DFT results

Ga vacancy near the interface of Al2O3 on GaN(0001), 4.2 Å into GaN from interface 2, N-face GaN (000-1) / Al2O3, 4-fold N coordination by HSE06 hybrid DFT (remark: one site in one model; a metastable level; a broken-symmetry spin state; this method missed its lab check) => trap energy E_T − E_v in GaN band-edge reference, vertical transition +1 → 0 1.13 eV, reorganization energy in the final charge state, q = +1 → 0 0.41 eV, trap energy E_T − E_v in GaN band-edge reference, vertical transition 0 → +1 0.16 eV, reorganization energy in the final charge state, q = 0 → +1 0.56 eV, configuration coordinate displacement ΔQ for the +1/0 transition 2.0 amu^½ Å
near-interface Si dangling bond backed by three N, Si3N4 on the polar faces of GaN, 1.0 Å deep in a-Si3N4 on N-face GaN (000-1), interface 2 by HSE06 hybrid DFT (remark: one site in one model; one charge is only metastable; this method missed its lab check) => trap energy E_T − E_v in GaN band-edge reference, vertical transition -1 → 0 2.00 eV, reorganization energy in the final charge state, q = -1 → 0 1.23 eV, configuration coordinate displacement ΔQ for the 0/-1 transition 2.3 amu^½ Å
interstitial H near the interface of SiO2 with GaN of either polarity, a-SiO2 on N-face GaN(000-1), interface 2, 0.1 Å into the SiO2, q = +1: bonded to 1 N, q = -1: bonded to 1 Si by HSE06 hybrid DFT (remark: one site in one model; a metastable level; the H stays a proton, with its electrons on the stack's own atoms; this method missed its lab check; includes rebonding) => trap energy E_T − E_v in GaN band-edge reference, vertical transition -1 → 0 1.07 eV, reorganization energy in the final charge state, q = -1 → 0 1.68 eV, configuration coordinate displacement ΔQ for the 0/-1 transition 3.7 amu^½ Å